- RhHg₄ (space group Im3̄m, No. 229): isotropic Eliashberg theory in PBEsol isotropic Migdal–Eliashberg critical temperature 1.6 K
- NbO (space group Pm-3m): isotropic Eliashberg theory in PBEsol isotropic Migdal–Eliashberg critical temperature 1.4 K; vs lab value: superconducting temperature = 1.25 K (NaCl type with ordered vacancies, broad transition)
- NbS (space group P6̄m2, No. 187): isotropic Eliashberg theory in PBEsol isotropic Migdal–Eliashberg critical temperature 3.0 K
- Hf₂S (space group P6₃/mmc, No. 194): isotropic Eliashberg theory in PBEsol isotropic Migdal–Eliashberg critical temperature 0.0 K
- Li₂PdIn (space group F4̄3m, No. 216): isotropic Eliashberg theory in PBEsol isotropic Migdal–Eliashberg critical temperature 0.1 K
- TiNbC₂ (space group R3̄m, No. 166): isotropic Eliashberg theory in PBEsol isotropic Migdal–Eliashberg critical temperature 3.0 K
- CuSn₃As₄ (space group P4̄3m, No. 215): isotropic Eliashberg theory in r2SCAN isotropic Migdal–Eliashberg critical temperature 2.1 K
- RaPdHg (space group P6₃/mmc, No. 194): isotropic Eliashberg theory in PBEsol isotropic Migdal–Eliashberg critical temperature 0.0 K
- Li₃Ga₄ (space group P4̄m2, No. 115): isotropic Eliashberg theory in PBEsol isotropic Migdal–Eliashberg critical temperature 0.0 K
- YGe2 (space group Cmcm): isotropic Eliashberg theory in PBEsol isotropic Migdal–Eliashberg critical temperature 2.4 K; vs lab value: YGe2 (phase not stated): superconducting temperature = 3.8 K
- BaPd2As4 (space group I4/mmm): isotropic Eliashberg theory in PBEsol isotropic Migdal–Eliashberg critical temperature 1.5 K
- TlInBi (space group P6₃/mmc, No. 194): isotropic Eliashberg theory in PBEsol isotropic Migdal–Eliashberg critical temperature 4.0 K
- Zr2PdH2 (space group I4/mmm): isotropic Eliashberg theory in PBEsol isotropic Migdal–Eliashberg critical temperature 2.3 K
- RhBe₂ (space group I4/mmm, No. 139): isotropic Eliashberg theory in PBEsol isotropic Migdal–Eliashberg critical temperature 0.2 K; vs lab value: RhBe2 (phase not stated): superconducting temperature = 1.37 K
- SrPdSi₃ (space group I4mm, No. 107): isotropic Eliashberg theory in r2SCAN isotropic Migdal–Eliashberg critical temperature 2.8 K
- Mg₃Pt₂Be₃ (space group R3̄m, No. 166): isotropic Eliashberg theory in PBEsol isotropic Migdal–Eliashberg critical temperature 4.8 K